Calculated properties

[r2SCAN] a-InGaZnO4 (low density, 5.24 g/cc), Zn atom (bonded to 5 O; 2.97 Å from the defect) at interstitial H (charge -1; as a hydroxyl; nearest metals Ga at 2.6 Å, In at 2.7 Å, In at 2.7 Å, In at 2.9 Å and Zn at 3.0 Å) (remark: such values missed their lab check; a learned potential made the glass; metals trap two of the electrons, and in HSE06 such forms are almost never as stable as charge +1; includes a lasting rearrangement of the glass): QCC C_Q for Zn-67 = 9.7 MHz, EFG asymmetry parameter η = 0.53
[r2SCAN] amorphous phase of In-Ga-Zn-O with 1:1:2 cation stoichiometry, Zn atom (bonded to 5 O at 2.01 to 2.13 Å), undefected host, quenched structure no. 4 (remark: such values missed their lab check; a learned potential made the glass): QCC C_Q for Zn-67 = 23.6 MHz, EFG asymmetry parameter η = 0.06
[r2SCAN] amorphous phase of In-Ga-Zn-O with 3:1:2 cation stoichiometry, Zn atom (bonded to 4 O; 3.37 Å from the defect) at interstitial H (charge -1; as H on metal; nearest metals Ga at 1.6 Å, Zn at 2.1 Å, In at 3.1 Å, Zn at 3.2 Å and In at 3.3 Å) (remark: such values missed their lab check; a learned potential made the glass; usually not the lowest form at this charge; includes a lasting rearrangement of the glass): QCC C_Q for Zn-67 = 13.1 MHz, EFG asymmetry parameter η = 0.27